At the harmonic transition-state theory on rev-vdW-DF2 level, the reaction HCHO* → HCO* + H* on Si-terminated CoSi2(111) (remark: this method missed its lab check on barriers) shows a decadic logarithm of the forward rate coefficient in s⁻¹ at 200 °C of 7.3, a decadic logarithm of the forward rate coefficient in s⁻¹ at 300 °C of 8.4, a decadic logarithm of the forward rate coefficient in s⁻¹ at 400 °C of 9.1, a log10 of the reverse reaction rate per site in s⁻¹ at unit coverages and 300 °C of 6.7 and a reactive sticking coefficient at 300 °C (log10) of -0.1.
At the RPBE on r2SCAN+rVV10 geometries level, a wurtzite AlN(0001) film sandwiched between two Mo(110) electrodes under short-circuit boundary conditions (thickness 12 cation planes, bcc-Mo strained in plane to the ferroelectric, atomically sharp interfaces, monodomain) (remark: the same calculation in HSE06 missed its lab check) shows an electron barrier height for polarization directed away from the interface of 1.93 eV, a conduction-band offset from the electrode Fermi level (P toward the interface) of 2.54 eV, a hole barrier height for polarization directed away from the interface of 2.42 eV and a hole Schottky barrier height with polarization pointing toward the interface of 1.81 eV.
At the LDA on r2SCAN+rVV10 geometries level, a free-standing (100) film of 2 cation layers cut from α-PbO2-type (Pbcn) TiO2 (indexed on a 4.5 × 5.5 × 4.9 Å cell, bare) (remark: not checked against measurements; the film left that phase as it relaxed, and what it became depends on the search; these methods wrongly put other TiO2 phases below rutile) shows an energy difference ΔE relative to the bulk tetragonal rutile (P42/mnm) phase of 1157.5 meV per cation.
At the r2SCAN+rVV10 level, the band of the bend of SiH bonded to three Si (4 modes per cell) at the reacting site after the step H* + H* → H2(g) (with one atom from each of two neighbouring top atoms that aren't dimerised (SiH-H and SiH-H); each site atom also has an outer H) on H-covered Si(001)-2×1 (2.4 nm² cell) (remark: the product may have lower forms) shows a position of the band's lowest-lying mode in the harmonic approximation of 599 cm^-1 and a highest harmonic frequency in the band of 633 cm^-1.
According to r2SCAN-D4//ωB97X-D3(BJ), the gas-phase dissociation ReOBr → ReBr + O (remark: not checked against measurements; includes a large, rough spin-orbit shift; a ground state's spin is unsure) has a bond dissociation energy at 0 K of 6.99 eV.
At the RPBE//rev-vdW-DF2 level, MoCp(NO) adsorbed on Mo(321) (remark: the same calculation in rev-vdW-DF2 missed its lab check; some starts fell apart, so it may be short-lived) shows a formation energy referenced to solid Mo and gas-phase CH4, NH3, H2O and H2 of 7.02 eV.
According to r2SCAN+rVV10, Mo(CO)6 adsorbed on a full inhibitor layer of benzenethiol (bound by PhSH + NH2* → C6H5S* + NH3; 3.4 per nm²), less one molecule per cell, on a-Si3N4 with an areal density of 4.3 per nm² for NH2 and 4.3 per nm² for NH (1.16 nm² surface unit cell) (remark: one patch of a glass that a learned potential made; the slab has a lower form) has a shortest adsorbate–surface O–H distance (O of the adsorbate, H of the surface) of 2.17 Å, a vertical distance of the precursor's Mo above the undisturbed layer's highest heavy atom of 1.6 Å and a net Bader charge on the adsorbed molecule of -0.04 e.
At the RPBE//rev-vdW-DF2 level, MoI3 adsorbed on Si-terminated Mo3Si(110) (remark: the same calculation in rev-vdW-DF2 missed its lab check on binding energies) shows a G_ads (harmonic), 10 Pa, 200 °C of -1.82 eV, a G_ads (harmonic), 10 Pa, 300 °C of -1.52 eV and a G_ads (harmonic), 10 Pa, 400 °C of -1.22 eV.
At the r2SCAN ΔSCF level, the mean line of the regular Al atoms 3 to 5.5 Å from the metal in the amorphous Al2O3 in a stack of Pt(111)/amorphous Al2O3/Pt(111) stack (remark: one small model of the interface; the oxide's binding energies are probably too high) shows an Al 2p BE (vs. EF, calibrated to one measured line) of 73.94 eV.
According to DD-r2SCAN, a F–Cl defect pair (F_i–Cl_C) in 4H-SiC (most stable geometry for each charge state) (remark: its two charges lie on unlike sites or axes; not checked against measurements) has an E(2+/+) - E_VBM of 2.35 eV, a pressure dependence of the (+2/+1) level above EV, d(ET − EV)/dP of 10 meV/GPa and a ∂(E_CBM − ε(+2/+1))/∂P of -7 meV/GPa.
At the a mean-field microkinetic model on rev-vdW-DF2 (worse than guessing on published processes) level, the thermal ALD cycle NbCl5 → purge → SiH3CH3 → purge for NbSi2 on the Si-terminated (10-12) surface of NbSi2 (doses: 10 Pa for 2 s then 100 Pa for 10 s, with 5 s purges) (remark: this model missed its lab check; some by-products' volatility is assumed; saturation is unsure, as dense layers rebuild the surface; etching; that may be false, as this functional puts deposition too far uphill) shows a net Nb GPC at 200 °C of -1.9 atoms/nm² and a net Si GPC at 200 °C of -3.8 atoms/nm².
According to r2SCAN+rVV10, the band of the antisymmetric C-H stretch of CH3 bonded to Si (4 modes per cell) at the reacting site after the step O-H* + SiMe3(NMe2) → O-SiMe2(NMe2)* + CH4 on amorphous SiO2 with 4.1 OH per nm² (1.5 nm² cell) (remark: such values missed their lab check in r2SCAN+rVV10; one small patch, and a learned potential made the glass; noisy force constants; the product may have lower forms) has a position of the band's lowest-lying mode in the harmonic approximation of 3101 cm^-1 and a highest harmonic frequency in the band of 3118 cm^-1.